Computed values

Compound	Case	Theory	Remark	Result
(110)-oriented silicon in which every top surface atom carries one H atom	etch step (*Si)SiCl3 → *SiCl + SiCl2(g) (SiCl2 leaving; once the site has reacted with 2 HCl), in-plane cell area of 1.25 nm²	RPBE//r2SCAN+rVV10	not checked against measurements; may include the relief of strain in an etched pit; other bonds change too	E(adsorbed products) − E(reactants), before desorption -1.30 eV
reaction Cu(dmap)* + H* → Cu* + Hdmap* on Al/Cu-terminated θ-CuAl2(101)	Hdmap: 1-dimethylamino-2-propanol, dmap: 1-dimethylamino-2-propoxide	RPBE//rev-vdW-DF2	this method puts whole depositions too far uphill	surface reaction energy ΔE, each adsorbate in its own cell 0.70 eV
the reaction SiHCl3* → SiHCl2* + Cl* on Ni/Si-terminated NiSi(111) precovered with 1.9 dmap per nm²	1.54 nm² cell, dmap: 1-dimethylamino-2-propoxide	RPBE//rev-vdW-DF2	not checked against measurements; the layer has a lower arrangement that the search missed	surface reaction energy ΔE, each adsorbate in its own cell -1.26 eV
cleavage of HCHO* into HCO* and H* on the (0001) face of ruthenium predosed with 1.9 chd per square nanometre	1.59 nm² cell, chd: 1,3-cyclohexadiene	rev-vdW-DF2	not checked against measurements; an adsorbed state may be short-lived	surface reaction energy ΔE, each adsorbate in its own cell -0.35 eV